HSE06 run on trigonal AgScTe2 [P-3m1, No. 164] finished: calculated bandgap energy = 0.8 eV
GW (G0W0@HSE06) run on Mg7In8SnSe16S4 [P3m1], start: HSE06 finished: calculated bandgap energy = 0.7 eV